Formula  Symmetry  Case  Theory  Result
TaMo₇  Im3̄m, No. 229  -  MACE-MPA-0 (machine-learned potential)  heat of formation -0.06 eV atom⁻¹
ZnInAlS4  I-4  -  rev-vdW-DF2  calculated Eg (direct) 2.026 eV
Co₅Al₄Sn  P4/mmm, No. 123  -  DFT (r2SCAN)  DOS near EF (about ±0.2 eV) 0.431 states/eV per atom; Hill shear modulus 104.1 GPa; E_VRH 264.1 GPa; elastic stiffness constant C11 341.9 GPa; elastic stiffness constant C12 100.2 GPa; elastic stiffness constant C13 132.2 GPa
Pb₅SSeTe₃  R3m, No. 160  -  PET-MAD-S 1.6 (machine-learned potential)  lowest zone-center optical phonon frequency (negative if imaginary) 26.76 cm^-1
HfMgAl₂  P4/mmm, No. 123  -  DFT (r2SCAN)  basal-plane ρλ 16.23 10⁻¹⁶ Ω m²; ρλ figure of merit for c-axis transport 14.97 10⁻¹⁶ Ω m²
Zr₃BC₃  P4/mmm, No. 123  -  MS-B86bl  heat of formation -0.78 eV atom⁻¹
GaAlB₂As₄  Amm2, No. 38  -  DFT (r2SCAN)  lowest zone-center optical phonon frequency (negative if imaginary) 82.91 cm^-1; mean phonon thermal conductivity κph at a temperature of 300 K 53.24 W m⁻¹ K⁻¹; mean phonon thermal conductivity κph at 300 K, excluding phonon-isotope scattering 55.22 W m⁻¹ K⁻¹
Sr₂HgO₂Cl₂  C2/m, No. 12  +1% biaxial strain in the (001) plane  DFT (PBEsol)  static relative permittivity 12.0
PbHg₂MgTe₄  I4̄, No. 82  on the lattice of CdHg2MgTe4  hybrid DFT (HSE06)  calculated energy band gap 1.32 eV
ScNbAl4  F-43m  -  MACE-MPA-0 (machine-learned potential)  lowest zone-center optical phonon frequency (negative if imaginary) 112.0 cm^-1
HgZn₅S₅Se  P3m1, No. 156  -  CAM-B3LYP  calculated Eg (direct) 4.560 eV
Ge₂Si  I4/mcm, No. 140  -  DFT (PBEsol)  lowest zone-center optical phonon frequency (negative if imaginary) -54.04 cm^-1